First-principles data

Ba3C in #67; rev-vdW-DF2; calculated VBM–CBM gap: 0.00 eV